| compound | space group | system | method | remark | perpendicular strain ε⊥ along the (0001) normal [%] |
|---|---|---|---|---|---|
| AlBN₂ | P3m1 | biaxial ε∥ = +2%, (0001) plane | PBEsol | - | -0.736 |
| 21R-silicon carbide | - | biaxial ε∥ = +1.2%, (0001) plane | PBE | - | -0.223 |
| In₂AlN₃ | P3m1 | biaxial ε∥ = +1%, (0001) plane | PBE | - | -0.627 |
| In₆P₂As₃Sb | P3m1 | biaxial ε∥ = +1%, (0001) plane | r2SCAN | - | -0.978 |
| GeSi₉ | R3m | biaxial ε∥ = -2.25%, (0001) plane | PBE | - | 0.950 |
| GeSSe | P3m1 | biaxial ε∥ = -1.6%, (0001) plane | PBE+D3(BJ) | - | 1.477 |
| ZnCdHg₂S₂Te₂ | P3m1 | biaxial ε∥ = -2%, (0001) plane | LDA | - | 1.565 |
| In2AlGaO6 | R3 | -1.2% biaxial strain in the (0001) plane | PBE | - | 1.005 |
| MgCd₂ZnO₄ | P3m1 | biaxial ε∥ = -3%, (0001) plane | PBEsol | - | 2.810 |
| TaSiC₂ | P6₃mc | biaxial ε∥ = +1.2%, (0001) plane | PBEsol | - | -0.885 |
| IrV₃O₆ | R3m | biaxial ε∥ = +3%, (0001) plane | PBE | - | -6.257 |
| Ta₂Nb₂WC₅ | R3̄m | biaxial ε∥ = -1%, (0001) plane | PBEsol | - | 0.837 |
| SrPtSb | P-6m2 | +0.75% biaxial strain in the (0001) plane | PBEsol | - | -1.090 |
| PbSnSTe | R3m | +1.2% biaxial strain in the (0001) plane | PBEsol | - | -1.300 |
| Hf3S4Se2 | P-3m1 | +1% biaxial strain in the (0001) plane | PBE+D3(BJ) | - | -0.399 |
| CdHgZn₂Se₄ | P3m1 | biaxial ε∥ = +2%, (0001) plane | PBEsol | - | -1.468 |
| Zn₂SnSiO₆ | R3 | biaxial ε∥ = -2.4%, (0001) plane | r2SCAN | - | 1.763 |
| HfSiC₂ | R3m | biaxial ε∥ = +1.5%, (0001) plane | PBE | - | -0.788 |
| SiGe | R3m | +0.8% biaxial strain in the (0001) plane | PBEsol | - | -0.336 |
| NiAs-type MnSb | P63/mmc | +1% biaxial strain in the (0001) plane | PBE | - | -0.563 |
| CuNbO₃ | R3̄c | biaxial ε∥ = +2%, (0001) plane | PBE | doubtful | -2.305 |
| Ag₃Ni₂In | P6̄m2 | biaxial ε∥ = -1%, (0001) plane | r2SCAN | - | 0.800 |
| 1T-platinum diselenide | P3̄m1 | biaxial ε∥ = +1.2%, (0001) plane | PBE+D3(BJ) | - | -1.589 |
| Fe3Co3S8 | R-3m | +3% biaxial strain in the (0001) plane | PBE | doubtful | -2.602 |
| InGaSe₂ | P6₃mc | biaxial ε∥ = -0.5%, (0001) plane | PBE+D3(BJ) | - | 0.284 |
| Ga₂TeSe | P3m1 | biaxial ε∥ = +0.8%, (0001) plane | r2SCAN+D3(BJ) | - | -0.558 |
| GeSb₂Se₂Te₂ | R3m | biaxial ε∥ = +1.6%, (0001) plane | rev-vdW-DF2 | - | -1.768 |
| Ge3Si3N8 | R3 | -1.6% biaxial strain in the (0001) plane | LDA | - | 0.872 |
| ScZnInO₄ | R3m | biaxial ε∥ = +0.5%, (0001) plane | PBEsol | - | -0.432 |
| Mo2Se3Te | P3m1 | -0.8% biaxial strain in the (0001) plane | PBE+D3(BJ) | - | 0.338 |
| SiGe₁₅ | P3m1 | biaxial ε∥ = +1%, (0001) plane | PBEsol | - | -0.412 |
| beta-germanium nitride | P6₃/m | biaxial ε∥ = +2.4%, (0001) plane | PBEsol | - | -1.036 |